Computed values

r2SCAN on HSE06 geometries gives O-site S (S_O) in monoclinic zirconia [P2_1/c] (charge -1, spin 1/2, on the O site with 3 Zr at a mean 2.09 Å, about C1 symmetry, nucleus: Zr with 6 O at 2.15 to 2.29 Å and 1 S at 2.42 Å, with the most spin) (remark: not checked against measurements) a quadrupole interaction constant eQV_zz/h for zirconium-91 of 19.5 MHz.

HSE06 gives Hf-site Al neighboring Hf-site Al (Al_Hf–Al_Hf) in m-hafnium oxide (net magnetization 1 μB (q = +1), 0 μB (q = 0)) (remark: the same atoms are lower as another defect) a (0/1+) level relative to the valence band maximum of 0.91 eV and a (0/1+) level's depth below the conduction band minimum of 4.81 eV.